Crystal & System & Functional & Remark & Result \\
\hline
amorphous InGaZnO_x (In/Ga/Zn molar ratio 1/3/6) & O atom (bonded to 4 Zn; 2.88 Å from the defect) at an O vacancy (charge +2; the missing O was bonded to 1 Ga and 3 Zn; nearest metals Zn at 2.0 Å, Zn at 2.5 Å, Zn at 2.8 Å, Zn at 2.8 Å and Ga at 3.0 Å) & HSE06 on r²SCAN geometries & such values missed their lab check; a learned potential made the glass; includes a lasting rearrangement of the glass & electric quadrupole coupling constant C_Q of the O-17 nucleus -3.31 MHz \\
1T-TiS₂ monolayer, free-standing, with adjacent upper-face and lower-face S vacancies at minimum separation and one Cs atom & saddle-point geometry for through-sheet diffusion & r²SCAN+rVV10 & - & distance of the atom from the monolayer mid-plane 0.12 Å; Bader charge of Cs 0.79 e; Hirshfeld spin moment of Cs 0.01 Bohr magnetons; total spin magnetic moment 3 Bohr magnetons; nearest-neighbour Cs–S distance 3.32 Å; nearest-neighbour Cs–Ti distance 3.49 Å \\
Si–Si cleavage step in silicon wet etching by aqueous HF₂⁻ with NH₄⁺ (cluster model SiF₃-SiH₃) & 3 extra explicit H2O, [preassociated etchant] = 1 M, associative mechanism & ωB97M-V/SMD//B3LYP-D4 & this method missed its lab check & electronic energy of the first transition structure (Si–F formation accompanied by H transfer) measured from the reactants at infinite separation -32.7 kJ mol⁻¹; electronic energy of the first intermediate (adduct) relative to the separated reactants -68.7 kJ mol⁻¹; electronic energy of the second transition state relative to the separated reactants, Si-F forms and H transfer -51.6 kJ mol⁻¹; electronic energy of the adduct intermediate IM2 with respect to the separated reactants -79.2 kJ mol⁻¹; electronic energy of the third transition state relative to the separated reactants (Si-Si breaks and H transfer) -17.1 kJ/mol; electronic energy of the exit-channel complex relative to the separated-reactant asymptote -215.7 kJ mol⁻¹ \\
Ga-Zn-O in the amorphous phase (Ga:Zn at. ratio 5:1) & O atom (bonded to 1 Ga and 2 Zn; 3.47 Å from the defect) at interstitial H (charge -1; as a hydroxyl; nearest metals Ga at 2.5 Å, Ga at 2.8 Å, Ga at 2.8 Å, Ga at 2.8 Å and Zn at 3.2 Å) & r2SCAN & not checked against measurements; a learned potential made the glass; metals trap two of the electrons; without the cell's charged background, about 0.2 eV higher per unit of positive charge; with the core hole its sign may differ & O 1s binding energy shift in the initial-state approximation, relative to the O mean in the pristine film -0.18 eV; O 1s binding energy shift in the initial-state approximation, relative to the same atom without the defect 0.10 eV \\